Calculated properties

When Cs₂F₁₂Fe₃Zn [No. 12] is calculated with r2SCAN+U, the effective mass of holes at 20° to the ab-plane normal is 13 m₀ and the hole effective mass along [010] is 37 m₀.
We ran r2SCAN+rVV10 on C₆H₆IN [No. 145] and found that its hole effective mass along c is 1.4 m₀.
We ran r2SCAN+U on CoO₃Zn [No. 2] and found that its hole effective mass at 14° from [110] is 1.4 m₀, its hole effective mass at 20° from [11̄1] is 2.6 m₀ and its hole effective mass at 16° from [111] is 6.6 m₀.
We ran r2SCAN+rVV10 on AlFr₂NaP₂ [No. 72] and found that its hole effective mass along c is 1.5 m₀, its hole effective mass along the a axis is 1.6 m₀ and its hole effective mass along [010] is 14 m₀.
When Bi₂K₂O₅ [No. 1] is calculated with r2SCAN meta-GGA, the hole effective mass m_h* at 17° from the b* axis is 5.7 m₀, the hole effective mass at 19° from [111̄] is 8.7 m₀ and the hole eff. mass (5° from c) is 20 m₀.
We ran r2SCAN meta-GGA on La₂Mo₃O₁₂ [No. 113] and found that its basal-plane hole effective mass is 19 m₀.
When C₁₂H₁₁Cl₂N₅O₂ [No. 2] is calculated with r2SCAN+rVV10, the hole effective mass along the a axis is 2.9 m₀.
When tetragonal KN₃ [No. 140] is calculated with r2SCAN meta-GGA, the basal-plane hole effective mass is 1.4 m₀ and the hole effective mass along c is 13 m₀.
We ran r2SCAN+U on MnO₈S₂Sr [No. 148] and found that its basal-plane hole effective mass is 3.0 m₀ and its hole effective mass along c is 26 m₀.
When O₈PbSe₂U [No. 26] is calculated with r2SCAN meta-GGA, the hole effective mass along the a axis is 3.2 m₀, the hole effective mass along c is 3.4 m₀ and the hole effective mass along [010] is 31 m₀.
When MoO₆ScSr₂ [No. 14] is calculated with r2SCAN+U, the effective hole mass along the ab-plane normal is 1.8 m₀, the hole effective mass along [010] is 4.8 m₀ and the hole effective mass along the a axis is 14 m₀.
We ran r2SCAN meta-GGA on O₆Rb₃ScY₂ [No. 12] and found that its hole effective mass m_h* at 6° from [100] is 2.0 m₀, its hole effective mass along [010] is 2.4 m₀ and its effective mass of holes at 6° to the ab-plane normal is 2.9 m₀.
We ran r2SCAN+U+rVV10 on V2OF7 [Pc] and found that its hole effective mass m_h* at 5° from [100] is 17 m₀ and its effective mass of holes at 5° to the ab-plane normal is 30 m₀.
We ran r2SCAN+rVV10 on C₁₄H₁₀F₂O₄S₂ [No. 2] and found that its effective mass of holes in the [101] direction is 4.1 m₀ and its hole effective mass m_h* at 23° from [100] is 20 m₀.
When Ba2PdH4 [Pnma] is calculated with r2SCAN meta-GGA, the hole effective mass along the a axis is 1.1 m₀, the hole effective mass along c is 1.7 m₀ and the hole effective mass along [010] is 2.9 m₀.
When Cs2Pu3O8(TeO3)2 [P-1] is calculated with r2SCAN meta-GGA, the hole effective mass along the a axis is 2.2 m₀.
We ran r2SCAN+rVV10 on NaCuZrTe3 [Pnma] and found that its hole effective mass along [010] is 0.20 m₀, its hole effective mass along c is 1.3 m₀ and its hole effective mass along the a axis is 22 m₀.
When Al₂Se₄Zn [No. 82] is calculated with r2SCAN meta-GGA, the basal-plane hole effective mass is 1.2 m₀ and the hole effective mass along c is 1.1 m₀.
We ran r2SCAN+rVV10 on Rb2NaBiBr6 [P21/c] and found that its effective mass of holes at 10° to the ab-plane normal is 5.1 m₀, its hole effective mass m_h* at 10° from [100] is 9.4 m₀ and its hole effective mass along [010] is 10 m₀.
When Lu7YO12 [I212121] is calculated with r2SCAN meta-GGA, the hole effective mass along [010] is 3.8 m₀, the hole effective mass along the a axis is 3.9 m₀ and the hole effective mass along c is 4.9 m₀.
When LaPoF [P63/mmc] is calculated with r2SCAN meta-GGA, the basal-plane hole effective mass is 0.75 m₀ and the hole effective mass along c is 1.0 m₀.
When tetragonal O₃PbV is calculated with r2SCAN+U, the basal-plane hole effective mass is 4.6 m₀.
We ran r2SCAN+U on Ge₄HfMn₂O₁₂ [No. 125] and found that its basal-plane hole effective mass is 16 m₀ and its hole effective mass along c is 12 m₀.
We ran r2SCAN meta-GGA on GeN₅TaTb₂ [No. 36] and found that its hole effective mass along c is 0.62 m₀, its hole effective mass along the a axis is 0.85 m₀ and its hole effective mass along [010] is 1.7 m₀.